Simulation summary

Compound & Symmetry & System & lab value & Method & Result \\
\hline
Rb$_{5}$SbO$_{4}$F$_{2}$ & Amm2, #38 & - & - & r2SCAN+rVV10 & ρ 4.06 g cm⁻³; energy above the convex hull of competing phases 25 meV atom⁻¹; E$_{coh}$ per atom 3.79 eV atom⁻¹ \\
LiReO4 & P63mc & - & LiReO4 (P-1): density 4.81 g/cm³ & PBE & ρ 2.76 g cm⁻³; energy above the convex hull of competing phases -193 meV atom⁻¹; E$_{coh}$ per atom 5.59 eV atom⁻¹ \\
CsAlTiO$_{4}$ & R$\bar{3}$m, #166 & - & - & r²SCAN & ρ 3.24 g cm⁻³; energy above the convex hull of competing phases 57 meV atom⁻¹; E$_{coh}$ per atom 5.92 eV atom⁻¹ \\
matlockite-type SrClF & P4/nmm & - & - & r²SCAN & ρ 3.97 g cm⁻³; energy above the convex hull of competing phases -57 meV atom⁻¹; E$_{coh}$ per atom 4.93 eV atom⁻¹ \\
Cs3Tl4Fe2F11 & I4/mmm & - & - & r2SCAN+U & ρ 6.34 g cm⁻³ \\
Cr$_{2}$Nb$_{2}$Si$_{2}$N$_{7}$ & P$\bar{3}$m1, #164 & - & - & r²SCAN & ρ 5.57 g cm⁻³; energy above the convex hull of competing phases 67 meV atom⁻¹; E$_{coh}$ per atom 5.91 eV atom⁻¹; density of states at the Fermi energy 0.30 per eV per atom \\
B3Se2S3I & Pnma & no spin & - & r2SCAN+rVV10 & ρ 3.03 g cm⁻³; E$_{coh}$ per atom 4.18 eV atom⁻¹ \\
PdPtAu & Cmcm, #63 & - & - & r²SCAN & ρ 17.40 g cm⁻³; energy above the convex hull of competing phases 41 meV atom⁻¹; E$_{coh}$ per atom 4.42 eV atom⁻¹; density of states at the Fermi energy 1.20 per eV per atom \\